DFT results

According to r²SCAN, LaPd2Ga (R-3m) has a min. optical phonon freq. at Γ (imag. as negative) of 83.87 cm-1.
At the HSE level, Ra4SrO5 (I4/m) (on the lattice of Ba4SrO5) shows a calculated band-gap energy of 3.09 eV.
According to GGA-PBEsol, Rb2AcBiS4 (P2/m) (at 4 GPa) (remark: without LO-TO splitting) has a highest phonon wavenumber at q = 0 (without LO–TO splitting) of 271 cm-1.
At the GW (G0W0 from PBEsol) level, MgPb<sub>2</sub>Ge<sub>2</sub>S<sub>5</sub> (R3m) (on the lattice of MgPb2Sn2S5) shows a calculated min. direct gap of 1.174 eV.